DFT results

## Cu1 In1 Sb1 (space group F-43m), in the unit cell of AgCuSb
r²SCAN results
dimensionless electron–phonon coupling λ<sub>el</sub>-ph: 0.369
electron mean free path (EMFP) at 300 K: 13.86 nm

## Al2 Ti1 (space group Cmcm), in the unit cell of MoAl<sub>2</sub>
r²SCAN results
dimensionless electron–phonon coupling λ<sub>el</sub>-ph: 0.297
electron mean free path (EMFP) at 300 K: 7.422 nm

## Cu1 Mo4 Pt3 (space group Cmm2)
r²SCAN results
dimensionless electron–phonon coupling λ<sub>el</sub>-ph: 0.433
electron mean free path (EMFP) at 300 K: 5.192 nm

## WPtRh (space group I4mm)
PBEsol results
remark: doubtful
dimensionless electron–phonon coupling λ<sub>el</sub>-ph: 0.449

## Nb1 W1 (space group P2<sub>1</sub>/m), in the unit cell of TaNb
r²SCAN results
dimensionless electron–phonon coupling λ<sub>el</sub>-ph: 0.445
electron mean free path (EMFP) at 300 K: 8.699 nm

## O2 Ru1 (space group P4<sub>2</sub>/mnm), shear strain of +3.38% between the [100] and [001] directions
PBEsol results
dimensionless electron–phonon coupling λ<sub>el</sub>-ph: 0.873
electron mean free path (EMFP) at 300 K: 4.323 nm

## Ag1 Rh3 (space group Cmmm), in the unit cell of Pd<sub>3</sub>Ag
PBEsol results
dimensionless electron–phonon coupling λ<sub>el</sub>-ph: 0.632
electron mean free path (EMFP) at 300 K: 2.558 nm

## Ga1 Ru1 Sc1 (space group Cmcm)
PBEsol results
remark: doubtful
dimensionless electron–phonon coupling λ<sub>el</sub>-ph: 0.352
electron mean free path (EMFP) at 300 K: 10.78 nm